DFT results

At the r2SCAN level, an In atom (bonded to 5 O; 3.38 Å from the defect) at an O vacancy holding one H (charge -1; as H on metal; the missing O was bonded to 2 In and 1 Zn; nearest metals In at 1.8 Å, In at 1.8 Å, Zn at 2.0 Å, Ga at 3.0 Å and Ga at 3.4 Å) in amorphous InGaZnO4 (cooled at 3 K/ps) (remark: not checked against measurements; a learned potential made the glass; metals trap two of the electrons, and in HSE06 such forms are almost never as stable as charge +1; without the cell's charged background, about 0.2 eV higher per unit of positive charge; with the core hole its sign may differ) shows an initial-state In 1s core-level binding energy shift relative to the In average in the defect-free film of 0.14 eV and an initial-state ΔBE(In 1s) vs. the same atom without the defect of -0.09 eV.